{"formula": "Mg4MnO5", "sg": "I4/m", "case": "temperature: 300", "xc": "Boltzmann equation in r2SCAN+U", "remark": "without scattering by spins", "mean lattice thermal conductivity at 300 K by the Boltzmann equation in r2SCAN+U [W/(m K)]": 19.21, "lattice thermal conductivity in r2SCAN+U at 300 K in the worst direction [W/(m K)]": 18.7, "ratio of the best direction's lattice thermal conductivity to the worst's at 300 K by the Boltzmann equation in r2SCAN+U": 1.04}
{"formula": "ZrOsSb", "sg": "F-43m", "xc": "r2SCAN, with independent particles", "film's extinction coefficient k at 365 nm": 2.14, "film's refractive index n at 365 nm": 3.65}